Computed values

Ta2P3 (space group No. 187) was studied in HSE06, where its calculated band gap equals 0.0 eV.

Zr4In3 (space group No. 191) was studied in PBEsol, where its density of states within about 0.2 eV of the Fermi level equals 0.408 states/eV per atom, its shear modulus (Hill average) equals 75.34 GPa, its Young's modulus (Hill average) equals 183.4 GPa, its elastic constant C11 equals 214.3 GPa, its elastic constant C12 equals 53.53 GPa and its elastic constant C13 equals 54.61 GPa.